Relaxed structures from a DFT study of these cases:
- HfCl4 adsorbed on GaN(0001), with OH on three in four of the top Ga atoms and H2O on the rest
- the reaction O-H* + HfCl4 → O-HfCl3* + HCl on GaN(0001), with OH on three in four of the top Ga atoms and H2O on the rest

They can include metastable forms and reference structures, such as a clean host or a free molecule. Learned potentials proposed many of the starting structures, and made any amorphous part.

A slab (Cl4Ga48H24HfN48O12), relaxed in r2SCAN+rVV10 with the first 57 atoms held:
137
Lattice="11.0056 0 0 -5.5028 9.5311 0 0 0 30" pbc="T T F"
H 1.828 0.011 6
H -0.904 1.588 6.001
H 1.827 3.166 6.001
H 7.331 3.188 6
H 4.599 4.765 6.001
H 7.33 6.343 6
H 1.828 6.365 6.001
H -0.904 7.942 6.001
H 1.828 9.52 6.001
N 7.339 0.003 7.021
N 4.586 1.588 6.954
N 10.085 1.588 7.021
N 1.836 3.18 7.021
N 7.339 3.174 7.02
N -0.917 4.766 6.954
N 4.582 4.765 7.021
N -3.667 6.357 7.02
N 1.836 6.351 7.021
N -0.921 7.942 7.021
N 4.586 7.942 6.954
N -3.667 9.528 7.02
Ga 3.708 0.068 7.604
Ga 0.917 1.588 7.64
Ga 6.341 1.589 7.604
Ga 3.708 3.109 7.604
Ga -1.795 3.245 7.604
Ga 0.839 4.766 7.604
Ga 6.42 4.765 7.64
Ga -1.795 6.286 7.604
Ga 3.708 6.422 7.604
Ga 0.917 7.942 7.64
Ga 6.342 7.943 7.604
Ga 3.708 9.463 7.604
N 3.668 0 9.56
N 9.171 0 9.56
N 0.917 1.588 9.56
N 6.42 1.588 9.56
N -1.834 3.177 9.56
N 3.668 3.177 9.56
N 0.917 4.766 9.56
N 6.42 4.766 9.56
N -1.834 6.354 9.56
N 3.668 6.354 9.56
N -4.586 7.943 9.56
N 0.917 7.943 9.56
Ga 1.834 0 10.198
Ga 7.337 0 10.198
Ga -0.917 1.588 10.198
Ga 4.586 1.588 10.198
Ga 1.834 3.177 10.198
Ga 7.337 3.177 10.198
Ga -0.917 4.766 10.198
Ga 4.586 4.766 10.198
Ga -3.668 6.354 10.198
Ga 1.834 6.354 10.198
Ga -0.917 7.943 10.198
Ga 4.586 7.943 10.198
N 7.343 0.009 12.137
N -0.916 1.591 12.141
N 4.578 1.59 12.137
N 1.827 3.177 12.147
N 7.333 3.18 12.143
N -0.909 4.763 12.145
N 4.592 4.767 12.143
N 1.841 6.345 12.14
N 7.329 6.34 12.142
N -0.92 7.947 12.134
N 4.587 7.952 12.145
N -3.667 9.525 12.138
Ga 0.925 7.943 12.748
Ga 3.666 0.009 12.793
Ga 9.176 0.01 12.801
Ga 0.916 1.577 12.787
Ga 6.407 1.594 12.789
Ga 3.669 3.181 12.786
Ga 9.167 3.177 12.79
Ga 0.919 4.767 12.803
Ga 6.416 4.755 12.823
Ga -1.839 6.35 12.766
Ga 3.68 6.359 12.787
Ga -4.582 7.936 12.788
N 3.675 0 14.749
N 0.926 1.562 14.716
N 6.395 1.588 14.724
N -1.837 3.189 14.727
N 3.659 3.182 14.718
N -1.834 6.348 14.7
N 3.685 6.376 14.728
N 0.93 7.942 14.662
N 6.426 7.928 14.729
N 9.175 0.021 14.768
N 6.409 4.747 14.781
N 0.928 4.774 14.796
Ga 1.842 3.15 15.317
Ga -0.924 4.77 15.34
Ga -0.891 7.931 15.267
Ga 4.594 7.953 15.348
Ga 1.813 9.527 15.315
Ga -0.9 1.619 15.399
Ga 4.578 1.604 15.413
Ga 7.337 3.155 15.411
Ga 4.559 4.769 15.412
Ga 7.341 6.343 15.373
Ga 1.856 6.399 15.356
Ga -3.653 9.513 15.388
O -0.648 7.84 17.101
O -0.59 1.85 17.189
O 4.228 1.906 17.193
O 7.615 2.771 17.177
O 1.737 2.943 17.227
O -1.137 4.851 17.244
O 4.312 4.965 17.2
O -3.269 6.273 17.175
O 1.94 6.814 17.153
O 4.964 8.065 17.223
O -3.917 9.426 17.211
O 1.623 9.445 17.152
H 0.867 2.438 17.426
H -1.996 5.357 17.437
H 5.796 8.655 17.411
H 7.273 0.803 17.534
H 2.538 2.435 17.519
H 9.657 2.269 17.624
H 2.528 6.198 17.625
H -1.461 7.648 17.612
H 4.322 4.113 17.656
H 6.944 3.01 17.825
H 6.989 6.249 17.784
H -3.186 9.196 17.803
H 4.729 1.437 17.884
H -0.447 5.13 17.923
H 4.288 8.12 17.948
Hf 0.81 8.104 18.685
Cl 0.638 5.726 19.473
Cl 6.167 0.878 19.62
Cl -1.486 8.116 19.74
Cl 3.066 8.062 19.655

A slab (Cl4Ga48H24HfN48O12), relaxed in r2SCAN+rVV10 with the first 57 atoms held:
137
Lattice="11.0056 0 0 -5.5028 9.5311 0 0 0 30" pbc="T T F"
H 1.828 0.011 6
H -0.904 1.588 6.001
H 1.827 3.166 6.001
H 7.331 3.188 6
H 4.599 4.765 6.001
H 7.33 6.343 6
H 1.828 6.365 6.001
H -0.904 7.942 6.001
H 1.828 9.52 6.001
N 7.339 0.003 7.021
N 4.586 1.588 6.954
N 10.085 1.588 7.021
N 1.836 3.18 7.021
N 7.339 3.174 7.02
N -0.917 4.766 6.954
N 4.582 4.765 7.021
N -3.667 6.357 7.02
N 1.836 6.351 7.021
N -0.921 7.942 7.021
N 4.586 7.942 6.954
N -3.667 9.528 7.02
Ga 3.708 0.068 7.604
Ga 0.917 1.588 7.64
Ga 6.341 1.589 7.604
Ga 3.708 3.109 7.604
Ga -1.795 3.245 7.604
Ga 0.839 4.766 7.604
Ga 6.42 4.765 7.64
Ga -1.795 6.286 7.604
Ga 3.708 6.422 7.604
Ga 0.917 7.942 7.64
Ga 6.342 7.943 7.604
Ga 3.708 9.463 7.604
N 3.668 0 9.56
N 9.171 0 9.56
N 0.917 1.588 9.56
N 6.42 1.588 9.56
N -1.834 3.177 9.56
N 3.668 3.177 9.56
N 0.917 4.766 9.56
N 6.42 4.766 9.56
N -1.834 6.354 9.56
N 3.668 6.354 9.56
N -4.586 7.943 9.56
N 0.917 7.943 9.56
Ga 1.834 0 10.198
Ga 7.337 0 10.198
Ga -0.917 1.588 10.198
Ga 4.586 1.588 10.198
Ga 1.834 3.177 10.198
Ga 7.337 3.177 10.198
Ga -0.917 4.766 10.198
Ga 4.586 4.766 10.198
Ga -3.668 6.354 10.198
Ga 1.834 6.354 10.198
Ga -0.917 7.943 10.198
Ga 4.586 7.943 10.198
N 7.331 0.003 12.149
N -0.908 1.592 12.129
N 4.589 1.591 12.149
N 1.832 3.174 12.145
N 7.328 3.169 12.147
N -0.917 4.768 12.146
N 4.588 4.771 12.142
N -3.664 6.345 12.14
N 1.829 6.352 12.144
N -0.905 7.949 12.134
N 4.58 7.95 12.138
N -3.668 9.523 12.129
Ga 9.169 0.017 12.783
Ga 0.922 1.573 12.784
Ga 6.414 1.583 12.827
Ga 3.671 3.178 12.782
Ga 9.169 3.17 12.774
Ga 0.915 4.764 12.795
Ga 6.421 4.761 12.789
Ga -1.823 6.371 12.784
Ga 3.664 6.363 12.779
Ga 0.92 7.943 12.809
Ga 6.417 7.936 12.771
Ga -1.836 9.53 12.787
N 9.181 0.034 14.717
N 0.938 1.558 14.714
N 3.67 3.2 14.73
N 9.164 3.164 14.705
N 6.42 4.757 14.741
N -1.817 6.38 14.727
N 3.668 6.374 14.724
N 0.928 7.936 14.747
N 6.41 7.918 14.709
N -1.842 9.529 14.711
N 6.407 1.582 14.806
N 0.91 4.755 14.763
Ga 1.836 3.156 15.311
Ga -0.947 4.757 15.315
Ga 4.589 4.786 15.324
Ga -3.655 6.348 15.329
Ga 4.584 7.968 15.297
Ga -0.893 1.607 15.391
Ga 4.546 1.585 15.398
Ga 7.354 3.172 15.379
Ga 1.834 6.359 15.397
Ga -0.909 7.974 15.419
Ga -3.656 9.494 15.378
Ga 1.852 9.514 15.413
O -1.176 4.69 17.147
O -0.474 1.713 17.176
O 4.187 1.707 17.196
O 1.801 2.902 17.217
O 7.53 3.418 17.212
O 4.326 4.962 17.183
O 2.188 6.236 17.191
O -3.57 6.283 17.186
O 4.555 8.214 17.213
O -0.787 8.441 17.175
O -3.89 9.065 17.16
O 2.273 9.455 17.201
H 0.94 2.368 17.405
H 3.464 5.487 17.412
H 3.693 8.718 17.422
H 2.638 2.413 17.472
H -3.698 7.195 17.524
H 5.349 8.732 17.501
H 4.411 0.851 17.601
H 6.841 2.978 17.737
H -0.41 5.022 17.668
H -1.14 2.071 17.785
H 1.548 9.133 17.751
H -3.223 9.381 17.78
H 1.48 6.205 17.86
H -0.676 7.745 17.853
H 4.907 4.723 17.964
Hf -2.698 4.988 18.707
Cl -0.259 6.181 19.276
Cl 6.031 4.2 19.477
Cl -1.767 3.139 19.892
Cl -3.261 6.869 20.075

A slab (Cl4Ga48H24HfN48O12), relaxed in r2SCAN+rVV10 with the first 57 atoms held:
137
Lattice="11.0056 0 0 -5.5028 9.5311 0 0 0 30" pbc="T T F"
H 1.828 0.011 6
H -0.904 1.588 6.001
H 1.827 3.166 6.001
H 7.331 3.188 6
H 4.599 4.765 6.001
H 7.33 6.343 6
H 1.828 6.365 6.001
H -0.904 7.942 6.001
H 1.828 9.52 6.001
N 7.339 0.003 7.021
N 4.586 1.588 6.954
N 10.085 1.588 7.021
N 1.836 3.18 7.021
N 7.339 3.174 7.02
N -0.917 4.766 6.954
N 4.582 4.765 7.021
N -3.667 6.357 7.02
N 1.836 6.351 7.021
N -0.921 7.942 7.021
N 4.586 7.942 6.954
N -3.667 9.528 7.02
Ga 3.708 0.068 7.604
Ga 0.917 1.588 7.64
Ga 6.341 1.589 7.604
Ga 3.708 3.109 7.604
Ga -1.795 3.245 7.604
Ga 0.839 4.766 7.604
Ga 6.42 4.765 7.64
Ga -1.795 6.286 7.604
Ga 3.708 6.422 7.604
Ga 0.917 7.942 7.64
Ga 6.342 7.943 7.604
Ga 3.708 9.463 7.604
N 3.668 0 9.56
N 9.171 0 9.56
N 0.917 1.588 9.56
N 6.42 1.588 9.56
N -1.834 3.177 9.56
N 3.668 3.177 9.56
N 0.917 4.766 9.56
N 6.42 4.766 9.56
N -1.834 6.354 9.56
N 3.668 6.354 9.56
N -4.586 7.943 9.56
N 0.917 7.943 9.56
Ga 1.834 0 10.198
Ga 7.337 0 10.198
Ga -0.917 1.588 10.198
Ga 4.586 1.588 10.198
Ga 1.834 3.177 10.198
Ga 7.337 3.177 10.198
Ga -0.917 4.766 10.198
Ga 4.586 4.766 10.198
Ga -3.668 6.354 10.198
Ga 1.834 6.354 10.198
Ga -0.917 7.943 10.198
Ga 4.586 7.943 10.198
N 4.582 1.591 12.131
N 10.085 1.586 12.148
N 1.83 3.175 12.135
N 7.345 3.178 12.142
N -0.913 4.764 12.139
N 4.579 4.776 12.135
N 7.338 6.344 12.13
N -0.908 7.936 12.144
N 4.584 7.957 12.147
N -3.667 9.523 12.132
N 1.831 6.365 12.151
N 1.834 9.524 12.158
Ga 9.172 0.006 12.824
Ga 0.917 1.579 12.771
Ga 6.412 1.59 12.77
Ga -1.819 3.184 12.804
Ga 3.667 3.18 12.769
Ga 0.916 4.769 12.788
Ga 6.414 4.765 12.772
Ga -1.835 6.346 12.796
Ga 3.668 6.373 12.792
Ga 0.912 7.942 12.828
Ga 6.423 7.927 12.779
Ga -1.828 9.527 12.771
N 0.932 1.57 14.704
N 6.391 1.6 14.706
N 3.668 3.187 14.71
N 0.925 4.76 14.728
N 6.398 4.751 14.706
N -1.842 6.333 14.724
N 3.679 6.386 14.736
N -4.569 7.917 14.711
N -1.825 9.529 14.702
N 9.162 0.015 14.802
N -1.818 3.181 14.759
N 0.907 7.948 14.807
Ga 1.838 3.173 15.299
Ga 7.332 3.17 15.287
Ga 4.577 4.776 15.308
Ga -3.654 9.513 15.284
Ga 7.307 0.041 15.371
Ga -0.888 1.596 15.423
Ga 4.565 1.587 15.37
Ga -0.904 4.774 15.438
Ga 1.845 6.343 15.389
Ga 7.34 6.325 15.391
Ga -0.959 7.926 15.393
Ga 4.619 7.954 15.411
O 7.096 0.465 17.199
O 4.219 1.774 17.161
O -0.435 1.864 17.172
O 1.893 2.947 17.204
O 7.3 3.213 17.158
O 4.295 4.968 17.18
O -0.584 5.137 17.194
O 7.344 5.937 17.185
O 2.108 6.236 17.212
O 5.088 8.035 17.189
O -1.307 8.102 17.191
O -3.597 9.272 17.194
H 2.725 2.411 17.416
H 1.036 2.452 17.436
H 7.328 4.186 17.402
H 3.397 5.444 17.391
H -2.748 8.728 17.386
H -4.439 8.773 17.428
H 1.323 5.82 17.611
H 6.57 6.291 17.644
H -1.226 7.24 17.631
H 4.453 1.037 17.746
H 1.534 9.193 17.742
H 4.419 8.303 17.84
H 10.133 1.382 17.897
H 4.642 4.403 17.923
H -1.053 4.607 17.854
Hf 7.225 1.978 18.859
Cl 9.026 0.306 19.398
Cl 5.536 3.644 19.567
Cl 8.825 3.486 19.81
Cl 5.707 0.413 19.87

A slab (Cl4Ga48H24HfN48O12), relaxed in r2SCAN+rVV10 with the first 57 atoms held:
137
Lattice="11.0056 0 0 -5.5028 9.5311 0 0 0 30" pbc="T T F"
H 1.828 0.011 6
H -0.904 1.588 6.001
H 1.827 3.166 6.001
H 7.331 3.188 6
H 4.599 4.765 6.001
H 7.33 6.343 6
H 1.828 6.365 6.001
H -0.904 7.942 6.001
H 1.828 9.52 6.001
N 7.339 0.003 7.021
N 4.586 1.588 6.954
N 10.085 1.588 7.021
N 1.836 3.18 7.021
N 7.339 3.174 7.02
N -0.917 4.766 6.954
N 4.582 4.765 7.021
N -3.667 6.357 7.02
N 1.836 6.351 7.021
N -0.921 7.942 7.021
N 4.586 7.942 6.954
N -3.667 9.528 7.02
Ga 3.708 0.068 7.604
Ga 0.917 1.588 7.64
Ga 6.341 1.589 7.604
Ga 3.708 3.109 7.604
Ga -1.795 3.245 7.604
Ga 0.839 4.766 7.604
Ga 6.42 4.765 7.64
Ga -1.795 6.286 7.604
Ga 3.708 6.422 7.604
Ga 0.917 7.942 7.64
Ga 6.342 7.943 7.604
Ga 3.708 9.463 7.604
N 3.668 0 9.56
N 9.171 0 9.56
N 0.917 1.588 9.56
N 6.42 1.588 9.56
N -1.834 3.177 9.56
N 3.668 3.177 9.56
N 0.917 4.766 9.56
N 6.42 4.766 9.56
N -1.834 6.354 9.56
N 3.668 6.354 9.56
N -4.586 7.943 9.56
N 0.917 7.943 9.56
Ga 1.834 0 10.198
Ga 7.337 0 10.198
Ga -0.917 1.588 10.198
Ga 4.586 1.588 10.198
Ga 1.834 3.177 10.198
Ga 7.337 3.177 10.198
Ga -0.917 4.766 10.198
Ga 4.586 4.766 10.198
Ga -3.668 6.354 10.198
Ga 1.834 6.354 10.198
Ga -0.917 7.943 10.198
Ga 4.586 7.943 10.198
N 7.33 0.005 12.149
N -0.914 1.604 12.141
N 4.592 1.584 12.145
N 1.834 3.164 12.134
N -0.92 4.768 12.147
N 4.581 4.77 12.132
N -3.661 6.347 12.143
N 1.833 6.356 12.139
N -0.91 7.939 12.138
N 4.579 7.952 12.138
N -3.667 9.525 12.129
N 7.336 3.172 12.155
Ga 9.169 0.022 12.781
Ga 0.92 1.572 12.787
Ga 6.414 1.587 12.823
Ga -1.832 3.187 12.814
Ga 3.672 3.174 12.776
Ga 0.918 4.757 12.767
Ga 6.409 4.763 12.777
Ga -1.821 6.36 12.808
Ga 3.669 6.359 12.779
Ga 0.916 7.944 12.798
Ga 6.417 7.94 12.765
Ga -1.834 9.523 12.789
N 9.178 0.042 14.717
N 0.934 1.554 14.722
N 3.671 3.179 14.708
N 0.935 4.748 14.702
N 6.386 4.765 14.71
N 3.675 6.374 14.729
N 0.925 7.934 14.739
N 6.406 7.924 14.701
N -1.837 9.51 14.714
N 6.408 1.589 14.805
N -1.839 3.197 14.78
N -1.822 6.359 14.765
Ga 1.843 3.158 15.292
Ga 1.841 6.347 15.307
Ga 7.326 6.333 15.295
Ga 4.585 7.972 15.292
Ga -0.893 1.607 15.403
Ga 4.541 1.577 15.384
Ga 7.317 3.21 15.365
Ga -0.887 4.772 15.419
Ga 4.566 4.765 15.394
Ga -0.909 7.953 15.441
Ga -3.654 9.488 15.379
Ga 1.848 9.519 15.392
O -0.486 1.729 17.191
O 4.131 1.683 17.176
O 1.825 2.909 17.205
O 7.207 3.599 17.194
O 4.188 4.915 17.175
O -0.415 5.044 17.161
O 1.918 6.14 17.21
O 7.229 6.305 17.161
O 4.428 8.192 17.197
O -0.661 8.37 17.197
O -3.857 8.996 17.156
O 2.19 9.454 17.201
H 0.961 2.406 17.408
H 2.653 2.382 17.435
H 1.071 5.638 17.449
H 2.76 5.612 17.428
H -3.759 7.265 17.422
H 3.574 8.724 17.398
H 4.414 0.872 17.629
H 5.212 8.612 17.609
H 7.077 2.802 17.735
H 1.444 9.059 17.678
H -1.15 2.069 17.813
H 4.467 4.211 17.782
H -3.258 9.395 17.796
H -0.857 4.602 17.907
H -0.962 7.717 17.852
Hf 7.281 5.1 18.884
Cl -1.909 3.49 19.493
Cl -2.024 6.693 19.618
Cl 5.754 3.383 19.712
Cl 5.718 6.625 19.83

A slab (Cl4Ga48H24HfN48O12), relaxed in r2SCAN+rVV10 with the first 57 atoms held:
137
Lattice="11.0056 0 0 -5.5028 9.5311 0 0 0 30" pbc="T T F"
H 1.828 0.011 6
H -0.904 1.588 6.001
H 1.827 3.166 6.001
H 7.331 3.188 6
H 4.599 4.765 6.001
H 7.33 6.343 6
H 1.828 6.365 6.001
H -0.904 7.942 6.001
H 1.828 9.52 6.001
N 7.339 0.003 7.021
N 4.586 1.588 6.954
N 10.085 1.588 7.021
N 1.836 3.18 7.021
N 7.339 3.174 7.02
N -0.917 4.766 6.954
N 4.582 4.765 7.021
N -3.667 6.357 7.02
N 1.836 6.351 7.021
N -0.921 7.942 7.021
N 4.586 7.942 6.954
N -3.667 9.528 7.02
Ga 3.708 0.068 7.604
Ga 0.917 1.588 7.64
Ga 6.341 1.589 7.604
Ga 3.708 3.109 7.604
Ga -1.795 3.245 7.604
Ga 0.839 4.766 7.604
Ga 6.42 4.765 7.64
Ga -1.795 6.286 7.604
Ga 3.708 6.422 7.604
Ga 0.917 7.942 7.64
Ga 6.342 7.943 7.604
Ga 3.708 9.463 7.604
N 3.668 0 9.56
N 9.171 0 9.56
N 0.917 1.588 9.56
N 6.42 1.588 9.56
N -1.834 3.177 9.56
N 3.668 3.177 9.56
N 0.917 4.766 9.56
N 6.42 4.766 9.56
N -1.834 6.354 9.56
N 3.668 6.354 9.56
N -4.586 7.943 9.56
N 0.917 7.943 9.56
Ga 1.834 0 10.198
Ga 7.337 0 10.198
Ga -0.917 1.588 10.198
Ga 4.586 1.588 10.198
Ga 1.834 3.177 10.198
Ga 7.337 3.177 10.198
Ga -0.917 4.766 10.198
Ga 4.586 4.766 10.198
Ga -3.668 6.354 10.198
Ga 1.834 6.354 10.198
Ga -0.917 7.943 10.198
Ga 4.586 7.943 10.198
N -0.917 1.593 12.13
N 1.833 3.179 12.135
N 7.333 3.161 12.142
N -0.913 4.761 12.135
N 4.585 4.771 12.139
N 1.834 6.367 12.147
N 7.334 6.357 12.136
N -0.913 7.948 12.138
N 4.576 7.945 12.146
N -3.674 9.525 12.14
N 4.594 1.582 12.15
N 1.84 9.528 12.154
Ga 3.662 0 12.787
Ga 9.181 0.01 12.809
Ga 0.911 1.585 12.769
Ga 6.425 1.57 12.832
Ga -1.834 3.176 12.785
Ga 3.671 3.172 12.761
Ga 0.92 4.777 12.786
Ga 6.429 4.759 12.759
Ga -1.829 6.351 12.759
Ga 3.665 6.364 12.805
Ga 6.399 7.941 12.807
Ga 0.916 7.951 12.807
N 9.215 0.043 14.743
N 0.92 1.593 14.697
N 3.668 3.171 14.709
N 9.165 3.186 14.726
N 0.926 4.781 14.725
N 6.431 4.75 14.692
N -1.827 6.345 14.691
N 6.382 7.931 14.747
N -1.847 9.527 14.742
N 6.43 1.546 14.8
N 3.666 6.33 14.763
N 0.884 7.944 14.758
Ga 1.812 0 15.35
Ga 1.825 3.184 15.267
Ga 4.598 4.751 15.253
Ga 7.34 6.346 15.293
Ga -0.942 7.932 15.309
Ga -0.903 1.617 15.378
Ga 4.577 1.584 15.397
Ga 7.341 3.164 15.357
Ga -0.918 4.763 15.366
Ga 1.833 6.386 15.44
Ga 4.511 7.935 15.536
Ga 1.907 9.436 15.494
O 2.913 8.095 16.692
O 4.959 4.765 17.139
O 1.611 0.047 17.191
O 4.042 1.846 17.154
O -0.756 1.939 17.195
O 1.809 3.007 17.197
O 7.146 3.527 17.182
O -0.84 4.818 17.199
O -3.44 6.353 17.164
O -1.395 7.832 17.211
O 1.418 6.21 17.267
H -2.182 7.159 17.329
H 1.009 2.47 17.434
H 2.658 2.47 17.396
H 5.784 4.193 17.362
O 5.36 7.75 17.386
H -0.936 3.916 17.545
H 7.77 5.451 17.468
H 0.677 5.582 17.477
H 6.014 7.01 17.469
H 5.999 8.54 17.491
H -3.059 9.421 17.649
Cl 6.592 0.389 17.694
H 10.026 1.233 17.82
H 4.567 1.385 17.816
H 7.365 2.787 17.762
H 4.377 4.944 17.916
H -0.746 7.687 17.938
Hf 2.402 7.659 18.543
Cl 3.555 5.803 19.56
Cl 3.693 9.312 19.719
Cl 0.338 7.519 19.801

A slab (Cl4Ga48H24HfN48O12), relaxed in r2SCAN+rVV10 with the first 57 atoms held:
137
Lattice="11.0056 0 0 -5.5028 9.5311 0 0 0 30" pbc="T T F"
H 1.828 0.011 6
H -0.904 1.588 6.001
H 1.827 3.166 6.001
H 7.331 3.188 6
H 4.599 4.765 6.001
H 7.33 6.343 6
H 1.828 6.365 6.001
H -0.904 7.942 6.001
H 1.828 9.52 6.001
N 7.339 0.003 7.021
N 4.586 1.588 6.954
N 10.085 1.588 7.021
N 1.836 3.18 7.021
N 7.339 3.174 7.02
N -0.917 4.766 6.954
N 4.582 4.765 7.021
N -3.667 6.357 7.02
N 1.836 6.351 7.021
N -0.921 7.942 7.021
N 4.586 7.942 6.954
N -3.667 9.528 7.02
Ga 3.708 0.068 7.604
Ga 0.917 1.588 7.64
Ga 6.341 1.589 7.604
Ga 3.708 3.109 7.604
Ga -1.795 3.245 7.604
Ga 0.839 4.766 7.604
Ga 6.42 4.765 7.64
Ga -1.795 6.286 7.604
Ga 3.708 6.422 7.604
Ga 0.917 7.942 7.64
Ga 6.342 7.943 7.604
Ga 3.708 9.463 7.604
N 3.668 0 9.56
N 9.171 0 9.56
N 0.917 1.588 9.56
N 6.42 1.588 9.56
N -1.834 3.177 9.56
N 3.668 3.177 9.56
N 0.917 4.766 9.56
N 6.42 4.766 9.56
N -1.834 6.354 9.56
N 3.668 6.354 9.56
N -4.586 7.943 9.56
N 0.917 7.943 9.56
Ga 1.834 0 10.198
Ga 7.337 0 10.198
Ga -0.917 1.588 10.198
Ga 4.586 1.588 10.198
Ga 1.834 3.177 10.198
Ga 7.337 3.177 10.198
Ga -0.917 4.766 10.198
Ga 4.586 4.766 10.198
Ga -3.668 6.354 10.198
Ga 1.834 6.354 10.198
Ga -0.917 7.943 10.198
Ga 4.586 7.943 10.198
N 7.332 0.005 12.148
N -0.908 1.594 12.13
N 1.836 3.175 12.146
N 7.328 3.168 12.146
N -0.917 4.767 12.146
N 4.584 4.769 12.14
N -3.665 6.346 12.136
N 1.83 6.353 12.144
N -0.905 7.949 12.133
N 4.578 7.947 12.139
N -3.667 9.524 12.131
N 4.587 1.589 12.152
Ga 9.171 0.018 12.78
Ga 0.922 1.575 12.783
Ga 6.412 1.583 12.828
Ga 3.673 3.176 12.79
Ga 9.168 3.172 12.779
Ga 0.916 4.765 12.794
Ga 6.418 4.762 12.779
Ga -1.824 6.371 12.779
Ga 3.663 6.359 12.785
Ga 0.922 7.944 12.805
Ga 6.417 7.936 12.768
Ga -1.834 9.526 12.794
N 9.186 0.036 14.713
N 0.937 1.565 14.712
N 3.676 3.196 14.745
N 9.161 3.169 14.716
N 6.412 4.762 14.72
N -1.822 6.379 14.718
N 3.666 6.367 14.735
N 0.932 7.94 14.738
N 6.41 7.919 14.705
N -1.839 9.517 14.723
N 6.405 1.583 14.806
N 0.912 4.758 14.761
Ga 1.838 3.16 15.311
Ga -0.942 4.768 15.312
Ga 4.597 4.784 15.34
Ga -3.659 6.345 15.32
Ga 4.584 7.966 15.292
Ga -0.893 1.608 15.389
Ga 4.549 1.575 15.412
Ga 7.336 3.187 15.374
Ga 1.829 6.366 15.406
Ga -0.899 7.954 15.425
Ga -3.66 9.499 15.371
Ga 1.857 9.515 15.401
O -3.914 9.051 17.141
O 4.137 1.656 17.202
O -0.471 1.75 17.172
O 1.792 2.918 17.219
O 7.349 3.526 17.192
O -1.14 4.843 17.151
O 4.348 4.897 17.223
O 2.177 6.2 17.198
O 7.403 6.197 17.163
O -0.533 8.226 17.188
O 4.562 8.202 17.209
O 2.262 9.47 17.192
H 0.926 2.389 17.408
H 3.717 8.72 17.428
H 2.621 2.425 17.487
H 3.513 5.435 17.46
H 5.382 8.7 17.474
H -3.668 7.091 17.554
H 4.439 0.854 17.653
H 7.319 2.725 17.746
H -0.348 4.746 17.717
H 1.532 9.11 17.715
H 9.852 1.961 17.838
H 1.47 6.296 17.848
H -3.375 9.464 17.823
H -1.132 7.869 17.868
H 5.018 4.874 17.961
Hf -2.642 4.939 18.717
Cl 8.57 2.601 19.566
Cl -2.543 7.281 19.57
Cl 6.108 4.889 19.691
Cl -0.37 5.008 19.814

A slab (Ga48H24N48O12), relaxed in r2SCAN+rVV10 with the first 57 atoms held:
132
Lattice="11.0056 0 0 -5.5028 9.5311 0 0 0 30" pbc="T T F"
H 1.828 0.011 6
H -0.904 1.588 6.001
H 1.827 3.166 6.001
H 7.331 3.188 6
H 4.599 4.765 6.001
H 7.33 6.343 6
H 1.828 6.365 6.001
H -0.904 7.942 6.001
H 1.828 9.52 6.001
N 7.339 0.003 7.021
N 4.586 1.588 6.954
N 10.085 1.588 7.021
N 1.836 3.18 7.021
N 7.339 3.174 7.02
N -0.917 4.766 6.954
N 4.582 4.765 7.021
N -3.667 6.357 7.02
N 1.836 6.351 7.021
N -0.921 7.942 7.021
N 4.586 7.942 6.954
N -3.667 9.528 7.02
Ga 3.708 0.068 7.604
Ga 0.917 1.588 7.64
Ga 6.341 1.589 7.604
Ga 3.708 3.109 7.604
Ga -1.795 3.245 7.604
Ga 0.839 4.766 7.604
Ga 6.42 4.765 7.64
Ga -1.795 6.286 7.604
Ga 3.708 6.422 7.604
Ga 0.917 7.942 7.64
Ga 6.342 7.943 7.604
Ga 3.708 9.463 7.604
N 3.668 0 9.56
N 9.171 0 9.56
N 0.917 1.588 9.56
N 6.42 1.588 9.56
N -1.834 3.177 9.56
N 3.668 3.177 9.56
N 0.917 4.766 9.56
N 6.42 4.766 9.56
N -1.834 6.354 9.56
N 3.668 6.354 9.56
N -4.586 7.943 9.56
N 0.917 7.943 9.56
Ga 1.834 0 10.198
Ga 7.337 0 10.198
Ga -0.917 1.588 10.198
Ga 4.586 1.588 10.198
Ga 1.834 3.177 10.198
Ga 7.337 3.177 10.198
Ga -0.917 4.766 10.198
Ga 4.586 4.766 10.198
Ga -3.668 6.354 10.198
Ga 1.834 6.354 10.198
Ga -0.917 7.943 10.198
Ga 4.586 7.943 10.198
N -0.917 1.598 12.127
N 4.587 1.593 12.14
N 1.838 3.171 12.134
N 7.326 3.172 12.145
N -0.917 4.769 12.139
N 4.59 4.777 12.15
N 7.339 6.341 12.139
N 4.584 7.938 12.149
N -0.905 7.95 12.139
N -3.673 9.518 12.13
N 1.828 9.528 12.146
N 1.834 6.363 12.154
Ga 3.665 0.005 12.778
Ga 9.172 0.011 12.769
Ga 0.917 1.574 12.766
Ga 6.414 1.581 12.812
Ga 3.677 3.183 12.78
Ga 9.162 3.18 12.775
Ga 0.921 4.763 12.766
Ga 6.422 4.76 12.813
Ga -1.829 6.368 12.776
Ga 3.665 6.356 12.815
Ga 0.917 7.949 12.829
Ga 6.424 7.926 12.785
N 3.652 0.01 14.702
N 9.189 0.03 14.695
N 0.922 1.564 14.689
N 3.666 3.195 14.722
N 9.161 3.19 14.718
N 0.924 4.748 14.714
N -1.815 6.371 14.711
N 6.429 7.904 14.733
N 6.401 1.576 14.768
N 6.422 4.755 14.758
N 3.664 6.37 14.795
N 0.918 7.951 14.79
Ga 1.834 3.152 15.273
Ga -0.916 4.77 15.272
Ga 4.597 7.976 15.302
Ga 7.362 0.009 15.413
Ga -0.901 1.614 15.353
Ga 4.552 1.589 15.374
Ga 7.336 3.166 15.406
Ga 4.589 4.763 15.418
Ga -3.637 6.328 15.385
Ga 1.82 6.348 15.409
Ga -0.936 7.974 15.404
Ga -3.668 9.515 15.365
O 4.214 1.735 17.19
O -0.609 1.882 17.157
O 1.766 2.915 17.2
O 7.61 2.956 17.212
O 4.615 4.75 17.245
O -0.74 4.986 17.19
O -3.271 6.225 17.201
O 1.503 6.15 17.22
O -1.169 8.228 17.203
O 4.603 8.318 17.209
O -3.994 9.473 17.182
O 2.265 9.512 17.209
H 2.533 2.321 17.427
H 0.874 2.442 17.378
H 0.15 5.505 17.382
H 5.444 8.832 17.416
H 3.769 8.872 17.402
H -1.345 2.378 17.544
H -1.554 5.429 17.519
H 4.342 0.869 17.609
H 7.679 0.882 17.558
H 4.47 3.85 17.572
H -1.74 7.542 17.573
H -3.284 8.969 17.601
H 6.873 3.286 17.736
H 2.236 5.738 17.694
H 6.975 5.922 17.714
